Computed values

* alpha-GaN, $\mathrm{Fe_{Ga}}$–$\mathrm{Li_{Ga}}$, q = 0, S = 5/2, approximately C1 symmetry: DD-PBE0 on HSE06 geometries (remark: the ground state is unsure; may be spin-contaminated) total spin-up minus spin-down population of the Fe atoms 3.68 electrons, total spin-up minus spin-down population of the Ga atoms 0.12 electrons, total spin-up minus spin-down population of the Li atoms 0.02 electrons, total spin-up minus spin-down population of the N atoms 1.18 electrons